First-principles data

SeOF2 (space group Pca21) by revTPSS (remark: doubtful) => direction-averaged hole mass m$_{h}$ (harmonic mean) 1.812 m_0
CsZnCdBO3Cl2 (space group R3), at 1 GPa by DD-r2SCANH => computed band gap E$_{g}$ 7.1 eV
Al$_{2}$BP$_{2}$As (space group I$\bar{4}$m2) by HSE06 => computed minimum vertical band gap 1.617 eV
MnFeCd (space group Pnma), in the MnFeGa lattice by r²SCAN => magnetization M 2.1 μB/atom